Formula, Symmetry, System, Method, Remark, Result
SrPtCuZn, R3m, +0.8% uniaxial strain along [1-100], r²SCAN, -, frequency of the lowest Γ-point optical mode (negative values denote imaginary frequencies) 67.49 cm^-1
KLi2F3, #71, -, PET-MAD-S 1.6+D3(BJ) (machine-learned potential), -, frequency of the lowest Γ-point optical mode (negative values denote imaginary frequencies) 137.8 cm^-1; isotropic average of the lattice thermal conductivity tensor at 300 K 4.225 W m-1 K-1; average lattice thermal conductivity of the isotopically pure crystal at 300 K 4.252 W m-1 K-1
YAlO3 (yttrium orthoaluminate), #167, (0001) in-plane biaxial strain of +1.2%, PBEsol, -, frequency of the lowest Γ-point optical mode (negative values denote imaginary frequencies) 46.01 cm^-1
TaPd2Pt, #123, -, HISS, -, frequency of the lowest Γ-point optical mode (negative values denote imaginary frequencies) 95.07 cm^-1
ordered Cd0.2Zn0.8S0.8Te0.2, #160, -, r²SCAN, -, frequency of the lowest Γ-point optical mode (negative values denote imaginary frequencies) 34.34 cm^-1
Ti2N (dititanium nitride), #164, at the lattice parameters of Hf2N, MACE-MPA-0 (machine-learned potential), -, frequency of the lowest Γ-point optical mode (negative values denote imaginary frequencies) 129.5 cm^-1
InAl4P3As2, I-4m2, on the lattice of InGa4P3As2, HSE06, -, frequency of the lowest Γ-point optical mode (negative values denote imaginary frequencies) 59.75 cm^-1
Ba2RuInO6, Fm-3m, -, MACE-MPA-0 (machine-learned potential), not the ground state, frequency of the lowest Γ-point optical mode (negative values denote imaginary frequencies) 18.49 cm^-1
PbMgSSe, #12, -, PBEsol, -, frequency of the lowest Γ-point optical mode (negative values denote imaginary frequencies) 50.96 cm^-1
NiGe, P4/nmm, -3% biaxial strain in the (110) plane, PET-MAD-S 1.6 (machine-learned potential), -, frequency of the lowest Γ-point optical mode (negative values denote imaginary frequencies) 100.7 cm^-1
Ca2SiTe4, #121, -, r²SCAN, -, frequency of the lowest Γ-point optical mode (negative values denote imaginary frequencies) 20.27 cm^-1; mean electronic dielectric constant ε_∞ 4.659; direction-averaged n(0) 2.158
RbKLi2Se2, P4mm, -, GAM, -, frequency of the lowest Γ-point optical mode (negative values denote imaginary frequencies) 69.61 cm^-1
CdTl4Sb4Te, #160, -, PET-MAD-S 1.6 (machine-learned potential), -, frequency of the lowest Γ-point optical mode (negative values denote imaginary frequencies) 18.31 cm^-1
K2InLiTeSe, #24, -, r²SCAN, -, frequency of the lowest Γ-point optical mode (negative values denote imaginary frequencies) -109.7 cm^-1
LiNi2P2, I4/mmm, "+4.5% biaxial strain in the (001) plane, other dimensions held", PET-OMat-S (machine-learned potential), -, frequency of the lowest Γ-point optical mode (negative values denote imaginary frequencies) 119.8 cm^-1
CaZnGe, P63mc, at 0.5 GPa, PBEsol, -, frequency of the lowest Γ-point optical mode (negative values denote imaginary frequencies) 86.76 cm^-1
BaFe2C2, I4/mmm, +1.5% biaxial strain in the (001) plane, r²SCAN, -, frequency of the lowest Γ-point optical mode (negative values denote imaginary frequencies) 87.69 cm^-1
Ca3Sc2O6, I4/mmm, -, r2SCAN+D3(BJ), -, frequency of the lowest Γ-point optical mode (negative values denote imaginary frequencies) -102.5 cm^-1; mean electronic dielectric constant ε_∞ 3.792; direction-averaged n(0) 1.947; birefringence (n_e − n_o) -0.004
Pd2InF8, #12, -, PET-MAD-S 1.6 (machine-learned potential), -, frequency of the lowest Γ-point optical mode (negative values denote imaginary frequencies) 68.31 cm^-1
Ba2LuNbO6, Fm-3m, -, MACE-MPA-0+D3(BJ) (machine-learned potential), -, frequency of the lowest Γ-point optical mode (negative values denote imaginary frequencies) -44.51 cm^-1
TiRu2Ge, Fm-3m, -, rev-vdW-DF2, -, frequency of the lowest Γ-point optical mode (negative values denote imaginary frequencies) 201.7 cm^-1
CoNi5, #187, -, EAM (force field), -, frequency of the lowest Γ-point optical mode (negative values denote imaginary frequencies) 64.75 cm^-1
VWSe2Te2, P-6m2, -, r2SCAN+rVV10, -, frequency of the lowest Γ-point optical mode (negative values denote imaginary frequencies) 21.44 cm^-1
BaScAu2Ga2, P-3m1, -, HSE06, -, frequency of the lowest Γ-point optical mode (negative values denote imaginary frequencies) 55.68 cm^-1